Computed values

Sr2CuBi [Fm-3m, cubic], temperature: 300, carriers: electrons, doping: 19 | r²SCAN | second-best-axis μn at room temperature computed with AMSET: 909 cm²/Vs | fraction of electron scattering due to polar phonons in the pure crystal at room temperature: 87 % | 1/τ_POP (electrons, pure crystal, 300 K): 10.5 per ps | electron mobility at n = 10¹⁹ cm⁻³ and 300 K (AMSET): 688 cm²/Vs | n-type electrical conductivity from AMSET at a carrier density of 10¹⁹ cm⁻³ and T = 300 K: 1104 S/cm | electron DP constant: 3.1 eV
PbSb2O6-type CaSb2O6 [P-31m, trigonal], temperature: 300, carriers: electrons, doping: 19 | r²SCAN | second-best-axis μn at room temperature computed with AMSET: 76 cm²/Vs | fraction of electron scattering due to polar phonons in the pure crystal at room temperature: 96 % | 1/τ_POP (electrons, pure crystal, 300 K): 57.7 per ps | electron mobility at n = 10¹⁹ cm⁻³ and 300 K (AMSET): 64 cm²/Vs | n-type electrical conductivity from AMSET at a carrier density of 10¹⁹ cm⁻³ and T = 300 K: 102 S/cm | n-type PF_max at room temperature (AMSET, best axis): 3.6 μW/(cm K²)
Ga3AlO6 [R3], temperature: 300, carriers: electrons, doping: 19 | r²SCAN | second-best-axis μn at room temperature computed with AMSET: 292 cm²/Vs | fraction of electron scattering due to polar phonons in the pure crystal at room temperature: 92 % | 1/τ_POP (electrons, pure crystal, 300 K): 18.5 per ps | electron mobility at n = 10¹⁹ cm⁻³ and 300 K (AMSET): 171 cm²/Vs | n-type electrical conductivity from AMSET at a carrier density of 10¹⁹ cm⁻³ and T = 300 K: 274 S/cm | n-type PF_max at room temperature (AMSET, best axis): 4.2 μW/(cm K²)
sulvanite-type Cu3VTe4, temperature: 300, carriers: electrons, doping: 19 | r²SCAN | second-best-axis μn at room temperature computed with AMSET: 26 cm²/Vs | fraction of electron scattering due to polar phonons in the pure crystal at room temperature: 87 % | 1/τ_POP (electrons, pure crystal, 300 K): 25.7 per ps | electron mobility at n = 10¹⁹ cm⁻³ and 300 K (AMSET): 15 cm²/Vs | n-type electrical conductivity from AMSET at a carrier density of 10¹⁹ cm⁻³ and T = 300 K: 24 S/cm | n-type PF_max at room temperature (AMSET, best axis): 42.9 μW/(cm K²)
3C-SiC [F-43m, cubic], temperature: 300, carriers: electrons, doping: 19 | r²SCAN | second-best-axis μn at room temperature computed with AMSET: 2988 cm²/Vs | fraction of electron scattering due to polar phonons in the pure crystal at room temperature: 53 % | 1/τ_POP (electrons, pure crystal, 300 K): 1.1 per ps | electron mobility at n = 10¹⁹ cm⁻³ and 300 K (AMSET): 308 cm²/Vs | n-type electrical conductivity from AMSET at a carrier density of 10¹⁹ cm⁻³ and T = 300 K: 493 S/cm | n-type PF_max at room temperature (AMSET, best axis): 32.1 μW/(cm K²)
Co3RhSn3Ge3Te6 [R-3], temperature: 300, carriers: electrons, doping: 19 | r²SCAN | second-best-axis μn at room temperature computed with AMSET: 40 cm²/Vs | fraction of electron scattering due to polar phonons in the pure crystal at room temperature: 88 % | 1/τ_POP (electrons, pure crystal, 300 K): 26.4 per ps | electron mobility at n = 10¹⁹ cm⁻³ and 300 K (AMSET): 31 cm²/Vs | n-type electrical conductivity from AMSET at a carrier density of 10¹⁹ cm⁻³ and T = 300 K: 50 S/cm | n-type PF_max at room temperature (AMSET, best axis): 46.5 μW/(cm K²)
MgZn4InAlO8 [Pm], temperature: 300, carriers: electrons, doping: 19 | r²SCAN | second-best-axis μn at room temperature computed with AMSET: 157 cm²/Vs | fraction of electron scattering due to polar phonons in the pure crystal at room temperature: 95 % | 1/τ_POP (electrons, pure crystal, 300 K): 39.4 per ps | electron mobility at n = 10¹⁹ cm⁻³ and 300 K (AMSET): 94 cm²/Vs | n-type electrical conductivity from AMSET at a carrier density of 10¹⁹ cm⁻³ and T = 300 K: 151 S/cm | n-type PF_max at room temperature (AMSET, best axis): 3.3 μW/(cm K²)